1. TiSiO4 (Cmmm), +1% biaxial strain in the (001) plane: DFT (PBE) mean atomic volume 9 A^3/atom
2. Bi5SbTe9, 2D form: DFT (PBE) electron affinity (EA) 4.5 eV